Calculated properties

Co (P63/mmc), isolated 3.96 nm thick (0001) slab, 20 atomic layers thick, [11-20] transport direction, T = 300 K / RPBE on rescaled PBEsol geometries (remark: not checked against measurements) / ballistic conductance per unit width G/W 55.4 G₀/nm / Sharvin conductance per unit area 1.06 ×10¹⁵ S/m² / per-area ballistic conductance ratio (G/A)/(G/A)_bulk 0.992 / σ/σ_bulk (same constant τ) 1.00 / majority-spin ballistic conductance fraction G_maj/(G_maj + G_min) 46 %